DFT results

| Crystal | Case | Theory | Remark | Result |
|---|---|---|---|---|
| clean Si(001)-(2×1) | reaction AsH2C(CH3)3(g) → AsHC(CH3)3* + H* (dissociative adsorption) at the two atoms of one dimer (bare Ge and bare Ge), 2.36 nm² simulation cell | HSE06-D3(BJ)//r²SCAN+rVV10 | r2SCAN+rVV10 missed its lab check on barriers | activation barrier from the adsorbed state 0.89 eV; transition-state energy relative to the separated reactants -0.76 eV; activation energy for the back reaction 1.34 eV |
| Si(111), with one H on each top Si atom | reaction Si-H* + InMe3 → Si-InMe2* + CH4 (ligand exchange on a hydrogen-ended surface), 1.15 nm² cell | HSE06-D3(BJ)//r²SCAN+rVV10 with a ωB97M-V cluster correction | not checked against measurements | Ea (from the adsorbed state) 1.43 eV; transition-state energy relative to the separated reactants 0.93 eV; activation barrier for the reverse reaction, starting from the adsorbed products 2.36 eV; largest energy rise from any state to any later state along the reaction coordinate, including product desorption 1.43 eV |